Computed values

| Crystal | Symmetry | Case | Functional | Remark | Result |
|---|---|---|---|---|---|
| Re-for-W substitution in amorphous W2N | - | average over sites | r²SCAN | a learned potential made the glass | QTAIM charge of Re -0.32 e; Bader volume of Re 17.5 Å^3; magnetic moment on Re 0.0 μ_B; minimum interatomic distance to Re 2.33 angstrom |
| individual Re atom on a free-standing 1H-WSe2 membrane with a single-atom W vacancy | - | in its adsorbed configuration, reached from the upper face | r2SCAN+rVV10 | - | QTAIM charge of Re 0.71 e; Hirshfeld-partitioned spin magnetization on Re 0.43 μ_B; total magnetisation 1 μ_B; nearest-neighbour Re–Se distance 2.48 angstrom; nearest-neighbour Re–W distance 3.17 angstrom |
| isolated Re adatom on free-standing graphene containing a Stone-Wales defect | - | relaxed adsorption geometry | r2SCAN+rVV10 | - | QTAIM charge of Re 1.10 e; Hirshfeld-partitioned spin magnetization on Re 0.74 μ_B; total magnetisation 1 μ_B; nearest-neighbour Re–C distance 1.92 angstrom |
| Al | Fm-3m | cleavage through a sheet of Re on Al sites in the (111) plane, Γ_Re = 3.63 nm⁻² (1 per 4 primitive 2D cells), cell charge q = 0, cleavage between atomic planes spaced by 2.30 Å, pre-cleavage state with Re in the host | r²SCAN | - | q_Bader(Re) -4.10 e; shortest Re-Al interatomic distance 2.732 angstrom; out-of-plane expansion at the sheet -0.18 angstrom |